First-principles data

[transition-state theory on rev-vdW-DF2//r2SCAN+rVV10] OH-terminated amorphous HfO₂ (6.7 OH nm⁻²), tris(cyclopentadienyl)lanthanum adsorbed on a full inhibitor layer of aniline (bound by aniline + OH* → C6H6N* + H2O; 4.2 per nm²), 1.19 nm² supercell, gas pressure 10 Pa (remark: not checked against measurements; one patch of a glass that a learned potential made; with estimated vibrations): common logarithm of the fraction of sites occupied by the intact molecule at equilibrium at 250 °C, disregarding reactions = -7.2